- reaction Ru(acac)2(CO)2* + O* → Ru(acac)2(CO)* + CO2* on Ru(0001), acac: acetylacetonate: optB88-vdW//rev-vdW-DF2 (remark: this method puts whole depositions too far uphill) reaction energy E_rxn, non-interacting separate adsorbates 0.13 eV
- bare Mo(110), reaction [C4H9S]* + GaCl3 → Cl* + [C4H9S]GaCl2* at a full inhibitor layer of butanethiol (bound by BuSH → C4H9S* + ½ H2; 5.9 per nm²), 1.54 nm² cell: rev-vdW-DF2//r2SCAN+rVV10 (remark: not checked against measurements) energy change of reaction from isolated reactants to adsorbed products -0.84 eV, reaction energy from the separated reactants to the separated products 0.98 eV